rutile-type palladium(II) fluoride(001) (P4$_2$/mnm, tetragonal) (5.2 Å thick layer) was studied in DFT (r2SCAN), where its mean nearest-neighbour (NN) spacing equals 1.967 Å, its extent of the slab's atomic coordinates along the surface normal equals 3.391 Å and its minimum interatomic distance equals 1.950 Å. The neutral Sn$_{\mathrm{Fe}}$ defect in Fe3 Sn7 (Im$\bar{3}$m, cubic) (40-atom simulation cell, Fe-rich chemical potentials) was studied in DFT-PBEsol, where its E$_{form}$ equals 0.8 eV. Cl4 Er1 Na1(001) (P2/c, monoclinic) (10.2 Å thick layer) was studied in MACE-MPA-0 (machine-learned potential), where its γ$_{surf}$ equals 0.3 J m⁻². Within hybrid DFT (HSE06), the neutral Sr$_{\mathrm{Rh}}$ defect in Ga2 Ni1 Rh1 Sr1 (I$\bar{4}$m2, tetragonal) (25-atom supercell) is found to have an electronic DOS in a window of about ±0.4 eV centered on the Fermi energy of 0.434 states/eV per atom. Within DFT (r2SCAN), the neutral Ni$_{\mathrm{Mn}}$ defect in Mn1 Ni6 Zn1 (P4/mmm, tetragonal) (32-atom supercell) is found to have an average outward movement of the atoms coordinating the defect site of -0.035 Å and a greatest distance moved by any host atom of 0.040 Å. Within rVV10, ordered Fe$_3$Ga$_{0.5}$Al$_{0.5}$ (P4/mmm, tetragonal) (remark: doubtful: it includes the strain energy of another functional's geometry) is found to have an E$_f$ of -0.1 eV/atom. Within rev-vdW-DF2, H6 K1 Rh1 Sr1 (F$\bar{4}$3m, cubic) (remark: doubtful: it includes the strain energy of another functional's geometry) is found to have an E$_f$ of -0.5 eV/atom. The (010) surface of Mg2CdHgSe4 (Cm) (4.3 Å film) was studied in DFT (r2SCAN), where its CBM depth below vacuum equals 3.7 eV. Within DFT (r2SCAN), Pb substituting for Tl in KTlTe2 (I4/mcm) (1 in 8) is found to have an a-axis length of 8.736 Å, a unit-cell parameter c of 7.491 Å, an average distance from the impurity site to the 4 nearest atoms of 2.996 Å and a change in average atomic volume of -0.194 %. Fe4 Rh5 Zn1(110) (P4/mmm, tetragonal) (8.4 Å thick layer) was studied in hybrid DFT (HSE06), where its electronic DOS in a window of about ±0.2 eV centered on the Fermi energy equals 0.265 states/eV per atom, its spin polarization around the Fermi energy equals -38.19 % and its maximum spin magnetic moment on a single atom equals 3.692 μ_B. Ge2 Sn1 Te3 (Cm, monoclinic) was studied in DFT (r2SCAN), where its a-axis length equals 7.903 Å, its lattice constant b equals 4.278 Å and its unit-cell parameter c equals 21.18 Å. Within hybrid DFT (HSE06), Cl substituting for P in HfZrAsP (P63mc) (1 in 8) is found to have an electronic DOS in a window of about ±0.4 eV centered on the Fermi energy of 0.258 states/eV per atom. Within hybrid DFT (HSE06), the Y$_{\mathrm{La}}$ defect in ordered Mg$_{0.5}$Zn$_{0.5}$La (P4/mmm, tetragonal) (on 1 of 16 sublattice sites) is found to have an electronic DOS in a window of about ±0.4 eV centered on the Fermi energy of 0.776 states/eV per atom. Within DFT-PBEsol, ordered Mg$_{0.75}$Zn$_{0.25}$Au(110) (P4/mmm, tetragonal) (9.2 Å thick layer) is found to have an electronic DOS in a window of about ±0.2 eV centered on the Fermi energy of 0.320 states/eV per atom. Within PET-OMat-S (machine-learned potential), the Cd$_{\mathrm{Ag}}$ defect in Ag1 Co1 Cu1 Ni1 (Pmm2, orthorhombic) (on 1 of 8 sublattice sites) is found to have an energy of substitution of -0.2 eV. Within DFT-PBEsol, Cd1 Mg1 Te3 Zn1(010) (Imm2, orthorhombic) (6.7 Å thick layer) is found to have a γ$_{surf}$ of 0.3 J m⁻². The (10-10) surface of Y6RuGa2 (P-62m) (13.4 Å film) was studied in DFT (r2SCAN), where its E$_{vac}$ − E$_F$ equals 3.0 eV. Within DFT (r2SCAN), the Fe$_{\mathrm{Rh}}$ defect in Pt1 Rh1 Sc1 Sn1 (I$\bar{4}$m2, tetragonal) (on 1 of 8 sublattice sites) is found to have an a-axis length of 4.213 Å, a unit-cell parameter c of 7.559 Å, an average distance from the impurity site to the 12 nearest atoms of 2.853 Å and a change in average atomic volume of -0.522 %. Within MACE-MPA-0 (machine-learned potential), Sr2Ag3Au3Ga8 (Immm) is found to have a G$_{VRH}$ of 13.52 GPa, an E$_{Hill}$ of 37.60 GPa, a highest phonon frequency at q = 0 for the cell used in the calculation of 162.2 1/cm, a SrAg$_3$Ga$_4$–SrAu$_3$Ga$_4$ mixing energy (P4/mmm endmembers as reference) of -1.515 meV atom⁻¹, a ν$_H$ of 0.390 and a polycrystalline P-wave velocity of 3.089 km/s. The neutral V$_{\mathrm{Ca}}$ defect (next to 12 Ca) in Ca3 La5 (P4/mmm, tetragonal) (32-atom simulation cell, La-rich chemical potentials) was studied in MS-PBEl (remark: doubtful: it includes the strain energy of another functional's geometry), where its E$_{form}$ equals 1.2 eV. Within hybrid DFT (HSE06), Br substituting for S (site 1 of 2) in Pb5S2SeTe2 (C2) (1 in 6) (remark: doubtful: it includes the strain energy of another functional's geometry) is found to have an energy of substitution of 0.0 eV. The neutral H$_{\mathrm{i}}$ defect in strontium tellurate (I4$_1$/a, tetragonal) (24-atom supercell) was studied in DSH, where its theoretical occupied-unoccupied gap equals 2.975 eV, its total spin moment m$_s$ of the cell equals 1 μ_B and its maximum spin magnetic moment on a single atom equals 0.243 μ_B. Within DFT (r2SCAN), the Au$_{\mathrm{Mo}}$ defect (11-fold site) in Al8 Mo3 (C2/m, monoclinic) (on 1 of 9 sublattice sites) is found to have an electronic DOS in a window of about ±0.4 eV centered on the Fermi energy of 0.252 states/eV per atom. The H$_{\mathrm{O}}$ defect in ruthenium(IV) oxide (P4$_2$/mnm, tetragonal) (on 1 of 16 sublattice sites) was studied in HSEsol, where its electronic DOS in a window of about ±0.4 eV centered on the Fermi energy equals 0.251 states/eV per atom.